{"compound": "α-cristobalite SiO2(101) with 4.9 Si-CH3 per nm²", "system": "recoil ejection of Si(CH3) from the surface, kick along the outward normal to the group Si(CH3) as a whole, which has 3 Si-O bonds to the surface and whose Si lies 2.42 Å below the highest atom, 1.63 nm² cell at 0 K, one trajectory after a recoil of 27.35 eV, the departing fragment being the kicked atoms with any ligands that hung on them, less any that have broken away", "method": "r2SCAN molecular dynamics", "upward displacement of the departing fragment at t = 4.89 fs [Å]": 0.53, "upward displacement of the departing fragment at t = 9.84 fs [Å]": 1.02, "upward displacement of the departing fragment at t = 15.82 fs [Å]": 1.52, "upward displacement of the departing fragment at t = 23.05 fs [Å]": 2.02, "upward displacement of the departing fragment at t = 31.38 fs [Å]": 2.51, "upward displacement of the departing fragment at t = 220.41 fs [Å]": 3.00}
{"compound": "fluorine-modified monoclinic HfO2(-111) (formerly bare, O substituted by 2 F, 10.7 per nm²)", "system": "recoil ejection of HfF2 from the surface, kick along the outward normal to the group HfF2 as a whole, which has 4 Hf-F bonds to the surface and whose Hf lies 1.63 Å below the highest atom, 1.31 nm² cell at 0 K, one trajectory after a recoil of 10.88 eV, the departing fragment being the kicked atoms with any ligands that hung on them, less any that have broken away", "method": "r2SCAN molecular dynamics", "remark": "may be off, as the trajectory didn't conserve energy well", "upward displacement of the departing fragment at t = 16.85 fs [Å]": 0.51, "upward displacement of the departing fragment at t = 34.72 fs [Å]": 1.01, "upward displacement of the departing fragment at t = 55.72 fs [Å]": 1.52, "upward displacement of the departing fragment at t = 82.72 fs [Å]": 2.05, "upward displacement of the departing fragment at t = 109.72 fs [Å]": 2.51, "upward displacement of the departing fragment at t = 147.46 fs [Å]": 3.03}
{"compound": "HF-modified H-Si(110) (originally one H on each top Si, 1.6 HF/nm² added)", "system": "recoil ejection of F from the surface, kick along the outward normal to the F atom, which has 1 F-Si bond to the surface and is outermost, 1.25 nm² cell at 0 K, one trajectory after a recoil of 5.33 eV, the departing fragment being the kicked atoms with any ligands that hung on them, less any that have broken away", "method": "r2SCAN molecular dynamics", "remark": "may be off, as the trajectory didn't conserve energy well", "upward displacement of the departing fragment at t = 7.59 fs [Å]": 0.53, "upward displacement of the departing fragment at t = 16.38 fs [Å]": 1.03, "upward displacement of the departing fragment at t = 31.38 fs [Å]": 1.52, "upward displacement of the departing fragment at t = 62.88 fs [Å]": 2.00, "upward displacement of the departing fragment at t = 109.38 fs [Å]": 2.53, "upward displacement of the departing fragment at t = 158.88 fs [Å]": 3.01}
{"compound": "NH2/NH-terminated a-Si3N4, reconstructed, then dosed with HF at 6.9 nm⁻²", "system": "recoil ejection of SiF2 from the surface, kick along the outward normal to the group SiF2 as a whole, which has 2 Si-N bonds to the surface and whose Si lies 3.41 Å below the highest atom, 1.16 nm² cell at 0 K, one trajectory after a recoil of 14.59 eV, the departing fragment being the kicked atoms with any ligands that hung on them, less any that have broken away", "method": "r2SCAN molecular dynamics", "remark": "a learned potential made the glass", "upward displacement of the departing fragment at t = 8.26 fs [Å]": 0.52, "upward displacement of the departing fragment at t = 17.06 fs [Å]": 1.00, "upward displacement of the departing fragment at t = 29.06 fs [Å]": 1.52, "upward displacement of the departing fragment at t = 47.06 fs [Å]": 2.03, "upward displacement of the departing fragment at t = 79.44 fs [Å]": 2.51, "upward displacement of the departing fragment at t = 120.56 fs [Å]": 3.01}
{"compound": "initially bare amorphous InGaZnO4, then modified (O replaced by 2 F: 7.7 per nm²)", "system": "recoil ejection of InF from the surface, kick along the outward normal to the group InF as a whole with ligands that it shared with its neighbours, which has 2 In-O, 3 In-F and 1 F-Zn bonds to the surface and whose In lies 1.78 Å below the highest atom, 1.16 nm² cell at 0 K, one trajectory after a recoil of 9.486 eV, the departing fragment being the kicked atoms with any ligands that hung on them, less any that have broken away", "method": "r2SCAN molecular dynamics", "remark": "may be off, as the trajectory didn't conserve energy well; a learned potential made the glass", "upward displacement of the departing fragment at t = 15.22 fs [Å]": 0.55, "upward displacement of the departing fragment at t = 31.8 fs [Å]": 1.08, "upward displacement of the departing fragment at t = 48.55 fs [Å]": 1.55, "upward displacement of the departing fragment at t = 66.69 fs [Å]": 2.01, "upward displacement of the departing fragment at t = 90.94 fs [Å]": 2.52, "upward displacement of the departing fragment at t = 121.6 fs [Å]": 3.01}